Relaxed structures from a DFT study of Si on C's site at the 90° Shockley partial in C (Fd-3m)

They can include metastable forms and reference structures, such as a clean host or a free molecule. Learned potentials proposed many of the starting structures, and made any amorphous part.

The defect in the dipole's cell (C575Si), relaxed in r2SCAN:
576
Lattice="12.3639 -12.4029 0.0097 13.8274 12.4029 -0.0127 0 0 10.0687" pbc="T T T"
C 12.922 -10.568 0.016
C 14.334 -10.039 0.017
C 9.914 -8.512 0.008
C 14.274 -8.497 0.012
C 11.363 -7.988 0.01
C 15.696 -7.969 0.008
C 11.339 -6.437 0.008
C 15.68 -6.448 0.006
C 12.796 -5.927 0.009
C 12.814 -4.382 0.009
C 17.123 -4.443 0.003
C 18.562 -3.98 0.009
C 14.275 -3.881 0.009
C 9.897 -3.839 0.005
C 18.562 -2.502 0.004
C 22.799 -2.392 0.004
C 9.959 -2.286 0.009
C 14.34 -2.339 0.011
C 15.799 -1.851 0.011
C 2.356 -1.814 0.015
C 11.476 -1.789 0.01
C 15.928 -0.298 0.014
C 24.052 -0.276 0.003
C 2.193 -0.247 0.034
C 11.628 -0.244 0.02
C 17.398 0.151 0.038
C 22.562 0.219 0.007
C 0.704 0.266 0.019
C 4.98 0.316 0.046
C 13.113 0.259 0.011
C 17.68 1.716 0.007
C 13.256 1.804 0.01
C 22.362 1.791 0.002
C 4.833 1.89 0.006
C 8.999 1.929 0.017
C 14.749 2.31 0.009
C 23.807 2.339 -0.001
C 10.433 2.377 0.006
C 10.487 3.903 0.002
C 14.821 3.856 0.005
C 11.934 4.396 0.002
C 16.307 4.36 0.005
C 20.766 4.366 -0.007
C 11.954 5.929 0
C 16.321 5.92 0.001
C 9.074 6.443 0.001
C 13.399 6.442 -0.001
C 17.79 6.443 -0.001
C 9.062 7.96 0.003
C 13.378 7.985 -0.003
C 17.767 8.01 -0.005
C 10.486 8.48 -0.004
C 14.818 8.506 -0.003
C 14.751 10.054 -0.002
C 11.835 10.556 -0.005
C 8.777 0.447 0.174
C 7.274 0.458 0.842
C 6.947 1.943 1.138
C 7.662 -3.81 1.232
C 7.673 -2.231 1.203
C 21.873 -0.366 1.247
C 8.328 2.475 1.247
C 5.48 4.454 1.229
C 10.748 -10.579 1.27
C 12.174 -10.048 1.272
C 12.107 -8.503 1.27
C 16.423 -8.474 1.26
C 9.161 -7.999 1.267
C 13.542 -7.984 1.269
C 9.138 -6.435 1.263
C 13.52 -6.444 1.268
C 17.837 -6.446 1.252
C 19.282 -5.962 1.261
C 6.181 -5.935 1.265
C 10.606 -5.917 1.267
C 14.962 -5.935 1.266
C 19.275 -4.464 1.266
C 10.619 -4.361 1.267
C 14.978 -4.406 1.268
C 6.169 -4.345 1.257
C 12.1 -3.86 1.27
C 16.422 -3.92 1.266
C 20.688 -3.926 1.269
C 16.472 -2.396 1.269
C 20.66 -2.381 1.274
C 3.127 -2.321 1.274
C 12.167 -2.314 1.273
C 17.907 -1.939 1.271
C 22.065 -1.885 1.258
C 4.587 -1.761 1.282
C 13.652 -1.812 1.272
C 9.263 -1.738 1.25
C 18.01 -0.422 1.261
C 13.782 -0.265 1.275
C 4.435 -0.2 1.343
C 9.516 -0.189 1.313
Si 19.911 0.049 1.32
C 15.261 0.233 1.272
C 2.89 0.292 1.304
C 10.973 0.283 1.287
C 24.736 0.254 1.256
C 11.104 1.832 1.27
C 15.444 1.779 1.268
C 20.044 1.837 1.264
C 2.712 1.854 1.269
C 12.568 2.329 1.268
C 16.985 2.27 1.266
C 21.568 2.304 1.258
C 4.1 2.401 1.259
C 17.038 3.831 1.263
C 12.639 3.872 1.262
C 21.525 3.862 1.256
C 8.347 3.96 1.254
C 18.536 4.335 1.262
C 9.785 4.428 1.257
C 14.106 4.378 1.262
C 9.796 5.942 1.257
C 14.126 5.925 1.258
C 18.536 5.923 1.257
C 11.233 6.446 1.256
C 15.587 6.44 1.258
C 11.215 7.975 1.254
C 15.564 7.994 1.256
C 12.641 8.498 1.253
C 17.019 8.528 1.256
C 12.579 10.041 1.251
C 13.995 10.57 1.253
C 13.85 12.141 1.255
C 7.371 -0.158 2.317
C 6.206 2.468 2.434
C 12.926 -10.567 2.531
C 14.336 -10.036 2.534
C 9.915 -8.513 2.526
C 14.276 -8.496 2.528
C 11.365 -7.988 2.528
C 15.699 -7.973 2.524
C 6.922 -6.455 2.525
C 11.34 -6.437 2.526
C 15.682 -6.449 2.524
C 8.395 -5.915 2.519
C 12.797 -5.926 2.527
C 17.119 -5.947 2.518
C 12.815 -4.382 2.528
C 17.127 -4.44 2.524
C 8.396 -4.334 2.511
C 18.566 -3.974 2.526
C 14.277 -3.88 2.527
C 5.432 -3.817 2.521
C 9.891 -3.832 2.527
C 18.572 -2.493 2.541
C 22.804 -2.394 2.514
C 9.942 -2.276 2.533
C 14.344 -2.338 2.529
C 5.388 -2.219 2.514
C 2.349 -1.816 2.527
C 11.468 -1.785 2.537
C 15.805 -1.849 2.528
C 7.02 -1.697 2.45
C 15.938 -0.297 2.524
C 24.058 -0.278 2.504
C 2.188 -0.246 2.538
C 17.418 0.155 2.501
C 22.557 0.219 2.485
C 0.711 0.266 2.523
C 13.111 0.26 2.543
C 17.686 1.717 2.526
C 13.257 1.805 2.529
C 22.362 1.79 2.508
C 4.808 1.94 2.525
C 8.968 1.878 2.516
C 19.297 2.233 2.549
C 14.75 2.31 2.525
C 23.809 2.338 2.513
C 10.418 2.354 2.524
C 19.274 3.819 2.542
C 10.479 3.892 2.517
C 14.822 3.857 2.521
C 6.202 3.963 2.47
C 11.931 4.39 2.518
C 16.31 4.362 2.519
C 20.767 4.364 2.52
C 7.633 4.453 2.505
C 11.952 5.925 2.514
C 16.324 5.924 2.516
C 7.636 5.952 2.512
C 9.074 6.448 2.51
C 13.398 6.439 2.515
C 17.798 6.449 2.514
C 9.064 7.965 2.514
C 13.378 7.982 2.511
C 17.778 8.026 2.511
C 10.489 8.48 2.509
C 14.816 8.504 2.512
C 14.749 10.052 2.511
C 11.839 10.555 2.503
C 19.946 -1.943 2.647
C 11.619 -0.242 2.553
C 8.824 0.318 2.554
C 5.029 0.444 2.697
C 19.627 -0.481 3.076
C 6.52 0.452 3.376
C 18.145 -0.462 3.656
C 6.85 1.931 3.669
C 10.751 -10.582 3.786
C 12.176 -10.05 3.789
C 12.109 -8.503 3.787
C 16.422 -8.468 3.787
C 9.165 -8 3.785
C 13.544 -7.983 3.787
C 9.139 -6.436 3.781
C 13.522 -6.443 3.786
C 17.842 -6.444 3.772
C 19.284 -5.955 3.782
C 6.18 -5.934 3.782
C 10.607 -5.918 3.784
C 14.965 -5.933 3.784
C 19.289 -4.454 3.788
C 10.62 -4.362 3.784
C 14.984 -4.403 3.786
C 6.169 -4.347 3.777
C 20.725 -3.965 3.798
C 12.103 -3.86 3.786
C 16.429 -3.913 3.784
C 7.657 -3.811 3.769
C 20.72 -2.466 3.823
C 16.48 -2.389 3.789
C 3.117 -2.33 3.779
C 12.173 -2.315 3.79
C 7.665 -2.228 3.752
C 17.909 -1.945 3.779
C 22.094 -1.894 3.77
C 4.556 -1.762 3.778
C 13.661 -1.81 3.789
C 9.224 -1.739 3.811
C 13.801 -0.264 3.794
C 21.974 -0.315 3.753
C 4.286 -0.193 3.84
C 15.288 0.237 3.785
C 2.841 0.286 3.807
C 10.925 0.289 3.823
C 24.752 0.25 3.764
C 20.151 1.73 3.843
C 11.095 1.832 3.79
C 15.451 1.782 3.782
C 2.708 1.858 3.786
C 12.568 2.327 3.785
C 16.979 2.276 3.774
C 21.6 2.303 3.789
C 4.1 2.417 3.786
C 8.292 2.393 3.757
C 17.035 3.836 3.776
C 8.33 3.922 3.763
C 12.639 3.871 3.779
C 21.533 3.859 3.778
C 9.776 4.409 3.77
C 14.107 4.377 3.778
C 18.53 4.352 3.781
C 5.484 4.451 3.75
C 9.792 5.929 3.769
C 14.126 5.923 3.775
C 18.533 5.93 3.775
C 11.234 6.435 3.769
C 15.586 6.438 3.774
C 11.22 7.962 3.765
C 15.563 7.991 3.771
C 12.645 8.493 3.767
C 17.014 8.523 3.77
C 12.588 10.037 3.764
C 14.003 10.569 3.768
C 13.865 12.14 3.767
C 9.37 -0.193 3.86
C 20.531 0.169 4.001
C 6.428 -0.178 4.83
C 9.916 -8.518 5.045
C 14.278 -8.493 5.047
C 11.365 -7.989 5.046
C 15.701 -7.963 5.043
C 6.921 -6.457 5.042
C 11.34 -6.437 5.044
C 15.687 -6.438 5.042
C 8.395 -5.921 5.036
C 12.798 -5.924 5.044
C 17.128 -5.934 5.035
C 12.817 -4.379 5.045
C 17.144 -4.416 5.041
C 8.4 -4.345 5.027
C 14.283 -3.875 5.044
C 18.591 -3.934 5.047
C 5.4 -3.846 5.035
C 9.896 -3.84 5.04
C 22.833 -2.425 5.023
C 5.34 -2.291 5.027
C 9.959 -2.286 5.044
C 14.352 -2.331 5.047
C 2.358 -1.814 5.049
C 11.477 -1.789 5.046
C 15.823 -1.837 5.042
C 6.795 -1.723 4.962
C 15.997 -0.293 5.022
C 24.098 -0.286 5.022
C 17.534 0.186 4.992
C 22.654 0.19 4.995
C 13.125 0.259 5.05
C 17.702 1.734 5.013
C 13.262 1.804 5.045
C 22.382 1.766 5.039
C 4.833 1.89 5.041
C 19.268 2.239 5.042
C 14.757 2.308 5.042
C 23.817 2.334 5.039
C 6.207 2.448 4.966
C 10.433 2.377 5.04
C 19.271 3.821 5.036
C 10.488 3.902 5.034
C 14.823 3.855 5.039
C 6.198 3.952 4.998
C 7.632 4.441 5.019
C 11.935 4.396 5.035
C 16.309 4.358 5.037
C 20.761 4.357 5.033
C 7.638 5.942 5.025
C 11.955 5.927 5.032
C 16.321 5.919 5.034
C 9.083 6.427 5.03
C 13.401 6.44 5.032
C 17.789 6.445 5.033
C 9.081 7.928 5.033
C 13.381 7.982 5.029
C 17.766 8.011 5.029
C 10.504 8.458 5.021
C 14.819 8.505 5.03
C 14.754 10.052 5.031
C 11.859 10.542 5.021
C 12.927 -10.567 5.051
C 14.337 -10.037 5.052
C 18.63 -2.408 5.056
C 20.082 -1.953 5.11
C 2.196 -0.247 5.069
C 11.633 -0.244 5.058
C 0.712 0.265 5.054
C 4.979 0.316 5.081
C 8.999 1.929 5.051
C 8.776 0.447 5.208
C 20.422 -0.466 5.374
C 7.274 0.457 5.876
C 21.921 -0.459 6.142
C 7.673 -2.231 6.237
C 6.947 1.942 6.172
C 10.757 -10.584 6.304
C 12.179 -10.049 6.307
C 12.11 -8.503 6.304
C 16.425 -8.473 6.295
C 9.152 -8.021 6.3
C 13.545 -7.981 6.304
C 9.13 -6.445 6.297
C 13.525 -6.44 6.302
C 17.84 -6.444 6.286
C 19.282 -5.962 6.294
C 6.18 -5.933 6.299
C 10.603 -5.923 6.301
C 14.97 -5.926 6.3
C 19.29 -4.463 6.3
C 10.617 -4.363 6.302
C 14.99 -4.392 6.301
C 6.169 -4.344 6.291
C 20.73 -3.998 6.311
C 12.102 -3.859 6.304
C 16.443 -3.895 6.299
C 7.661 -3.81 6.267
C 20.74 -2.522 6.317
C 16.504 -2.357 6.301
C 3.126 -2.321 6.309
C 12.171 -2.313 6.306
C 22.129 -1.956 6.28
C 17.958 -1.879 6.304
C 4.587 -1.761 6.317
C 13.663 -1.809 6.305
C 9.263 -1.738 6.285
C 13.811 -0.265 6.308
C 18.114 -0.329 6.294
C 9.517 -0.189 6.347
C 15.327 0.238 6.303
C 24.749 0.247 6.288
C 2.89 0.292 6.34
C 10.975 0.283 6.321
C 19.912 1.707 6.322
C 11.105 1.832 6.304
C 15.464 1.78 6.301
C 2.713 1.854 6.304
C 21.55 2.22 6.292
C 12.572 2.329 6.302
C 16.992 2.267 6.3
C 4.1 2.401 6.294
C 8.328 2.473 6.281
C 17.04 3.831 6.297
C 21.5 3.824 6.288
C 12.64 3.872 6.297
C 8.348 3.957 6.288
C 18.533 4.346 6.296
C 9.788 4.422 6.291
C 14.107 4.377 6.296
C 5.481 4.455 6.263
C 9.802 5.93 6.291
C 14.126 5.924 6.293
C 18.534 5.929 6.291
C 11.238 6.439 6.291
C 15.587 6.439 6.292
C 11.225 7.965 6.288
C 15.564 7.994 6.291
C 12.648 8.492 6.288
C 17.018 8.528 6.29
C 12.59 10.033 6.285
C 14.001 10.567 6.289
C 13.857 12.139 6.293
C 4.434 -0.2 6.378
C 19.559 0.159 6.37
C 7.371 -0.158 7.351
C 17.124 -5.941 7.549
C 8.396 -4.335 7.544
C 5.388 -2.219 7.548
C 7.02 -1.697 7.484
C 24.047 -0.289 7.526
C 22.542 0.197 7.505
C 22.359 1.766 7.53
C 23.808 2.327 7.541
C 6.206 2.467 7.468
C 6.202 3.961 7.503
C 7.633 4.449 7.538
C 20.761 4.358 7.548
C 7.638 5.945 7.546
C 17.796 6.453 7.549
C 13.379 7.982 7.549
C 17.776 8.028 7.546
C 14.816 8.504 7.549
C 14.749 10.051 7.549
C 11.849 10.547 7.542
C 12.925 -10.568 7.567
C 14.337 -10.036 7.569
C 9.911 -8.522 7.557
C 14.277 -8.495 7.562
C 11.363 -7.992 7.56
C 15.701 -7.97 7.558
C 6.921 -6.457 7.555
C 11.339 -6.439 7.559
C 15.686 -6.444 7.556
C 8.393 -5.918 7.551
C 12.797 -5.926 7.56
C 12.817 -4.381 7.56
C 17.136 -4.426 7.554
C 18.579 -3.951 7.555
C 14.282 -3.876 7.559
C 5.431 -3.816 7.555
C 9.891 -3.833 7.56
C 18.6 -2.443 7.559
C 22.824 -2.407 7.556
C 9.943 -2.276 7.565
C 14.351 -2.332 7.56
C 20.043 -1.973 7.56
C 2.348 -1.817 7.564
C 11.47 -1.785 7.569
C 15.82 -1.839 7.562
C 20.06 -0.498 7.551
C 15.99 -0.293 7.583
C 2.186 -0.247 7.576
C 11.623 -0.242 7.583
C 17.513 0.185 7.602
C 0.706 0.265 7.562
C 8.823 0.318 7.588
C 13.121 0.26 7.571
C 17.694 1.736 7.591
C 13.262 1.805 7.561
C 4.808 1.939 7.559
C 8.968 1.878 7.55
C 14.756 2.309 7.559
C 19.264 2.252 7.577
C 10.419 2.354 7.559
C 19.269 3.827 7.562
C 10.48 3.891 7.553
C 14.824 3.856 7.555
C 11.932 4.389 7.555
C 16.31 4.36 7.555
C 11.953 5.925 7.552
C 16.323 5.924 7.551
C 9.083 6.427 7.552
C 13.399 6.439 7.552
C 9.08 7.925 7.554
C 10.499 8.465 7.551
C 5.029 0.443 7.732
C 6.52 0.452 8.41
C 20.514 0.194 8.699
C 6.85 1.931 8.704
C 10.74 -10.584 8.819
C 12.171 -10.052 8.823
C 12.106 -8.505 8.82
C 16.421 -8.469 8.821
C 9.163 -8 8.815
C 13.541 -7.985 8.82
C 9.138 -6.436 8.812
C 13.52 -6.445 8.818
C 17.839 -6.448 8.803
C 19.282 -5.96 8.809
C 6.179 -5.933 8.814
C 10.606 -5.918 8.816
C 14.963 -5.935 8.816
C 19.283 -4.462 8.815
C 10.62 -4.362 8.816
C 14.98 -4.406 8.817
C 6.169 -4.347 8.81
C 20.721 -3.974 8.814
C 12.102 -3.86 8.818
C 16.423 -3.918 8.815
C 7.657 -3.811 8.802
C 20.708 -2.481 8.803
C 16.468 -2.395 8.817
C 3.117 -2.33 8.815
C 12.172 -2.315 8.821
C 7.665 -2.228 8.785
C 17.893 -1.96 8.832
C 22.08 -1.891 8.814
C 4.555 -1.762 8.813
C 13.659 -1.811 8.819
C 9.224 -1.739 8.844
C 13.798 -0.264 8.822
C 21.947 -0.319 8.807
C 15.282 0.236 8.823
C 2.84 0.286 8.842
C 24.719 0.251 8.806
C 20.141 1.745 8.785
C 11.095 1.832 8.823
C 15.447 1.782 8.822
C 2.707 1.857 8.821
C 12.568 2.327 8.818
C 16.974 2.277 8.828
C 21.595 2.308 8.799
C 4.099 2.416 8.82
C 8.292 2.393 8.792
C 17.033 3.837 8.817
C 8.33 3.921 8.798
C 12.639 3.871 8.814
C 21.531 3.861 8.803
C 5.483 4.449 8.782
C 9.776 4.408 8.81
C 14.106 4.377 8.813
C 18.528 4.357 8.811
C 9.792 5.928 8.812
C 14.126 5.923 8.81
C 18.532 5.932 8.807
C 11.232 6.437 8.811
C 15.586 6.438 8.809
C 11.217 7.967 8.81
C 15.562 7.991 8.807
C 12.643 8.496 8.808
C 17.014 8.523 8.805
C 12.582 10.041 8.807
C 13.998 10.57 8.808
C 13.85 12.139 8.806
C 4.286 -0.193 8.875
C 9.37 -0.193 8.892
C 10.925 0.289 8.854
C 18.114 -0.471 8.951
C 19.587 -0.511 9.565
C 6.428 -0.178 9.865
C 19.935 -1.952 9.984
C 6.795 -1.723 9.996
C 6.207 2.448 10
C 6.197 3.953 10.032
C 6.922 -6.454 10.073
C 8.397 -5.918 10.068
C 17.116 -5.948 10.067
C 8.401 -4.344 10.06
C 5.4 -3.846 10.07
C 5.341 -2.291 10.061
C 19.294 2.239 10.059
C 19.271 3.823 10.053
C 7.631 4.442 10.053
C 7.635 5.945 10.059
